Computed values

GGA-PBEsol predicts that Sc3InO (space group Pm-3m) has a formation enthalpy of -1.58 eV per atom. r²SCAN predicts that Li2NiSn (space group #216) has a formation enthalpy of -0.32 eV per atom. r²SCAN gives Rh2UO6 (space group P42/mnm) a formation enthalpy of -1.99 eV per atom. r2SCAN+rVV10 predicts that magnesium hydroxyfluoride (space group #62) has a formation enthalpy of -2.66 eV per atom. rev-vdW-DF2 gives Tl2PtBr4 (space group #87) a formation enthalpy of -0.49 eV per atom. r2SCAN+rVV10 gives Li2MgI4 (space group Pmn21) a formation enthalpy of -1.27 eV per atom. r²SCAN gives Pr3Mg2Au3Pb (space group #38) a formation enthalpy of -0.76 eV per atom. r²SCAN predicts that KSrBi (space group #194) has a formation enthalpy of -0.88 eV per atom. r²SCAN predicts that molybdenum diarsenide (space group #12) has a formation enthalpy of -0.27 eV per atom. GGA-PBEsol gives Sc2AlO3(BO3) (space group #11) a formation enthalpy of -3.18 eV per atom. Measurements on FeTiO3 (ilmenite, R-3) find a formation enthalpy of -1233.3 kJ/mol (298 K). r2SCAN+U gives FeTiO3 (space group Cc) a formation enthalpy of -2.57 eV per atom. HSE predicts that Cd2ScSbO6 (space group #146) has a formation enthalpy of -1.91 eV per atom. r²SCAN gives LaRh4H6 (space group #187) a formation enthalpy of -0.20 eV per atom. r²SCAN predicts that ThAg2Bi2 (space group #164) has a formation enthalpy of -0.24 eV per atom. r²SCAN predicts that Cs11Lu5W12O49 (space group #160) has a formation enthalpy of -2.60 eV per atom. r2SCAN+rVV10 predicts that BaHAt (space group #187) has a formation enthalpy of -1.28 eV per atom. r²SCAN predicts that LiCaAl (space group #62) has a formation enthalpy of -0.18 eV per atom. r2SCAN+rVV10 predicts that ScMoCrGa (space group P42/mmc) has a formation enthalpy of -0.02 eV per atom. r²SCAN gives langasite (space group #143) a formation enthalpy of -2.81 eV per atom. r2SCAN+rVV10 gives LaPdSn3 (space group I4mm) a formation enthalpy of -0.68 eV per atom. When Ta2O5 (phase not stated) is measured, the formation enthalpy is -2100 kJ/mol (298 K). r²SCAN gives tantalum pentoxide (space group #82) a formation enthalpy of -3.09 eV per atom. r²SCAN gives ScHfP2 (space group #166) a formation enthalpy of -1.58 eV per atom. r2SCAN+rVV10 gives Al2SnS4 (space group I4) a formation enthalpy of -1.01 eV per atom. rev-vdW-DF2 gives cubic zirconium oxysulfide a formation enthalpy of -2.68 eV per atom.